At the AMSET, without screening, in r2SCAN with spin-orbit coupling level, Ga2GeTe [I-42d] (temperature: 300, carriers: electrons, doping: 19) shows a Seebeck coefficient with 10¹⁹ electrons per cm³ at 300 K by AMSET of -109 μV/K.
At the AMSET without the carriers' screening of phonons (r2SCAN's bands fitted to HSE06's, with spin-orbit coupling) level, InSb₃Te₆ [P2₁/m] shows a Seebeck coefficient with 10¹⁹ electrons per cm³ at 300 K by AMSET of -135 μV/K, a rate at which polar phonons scatter electrons in the pure crystal at 300 K of 23.3 per ps and a share of polar phonons in the pure crystal's scattering of electrons at 300 K of 84 %.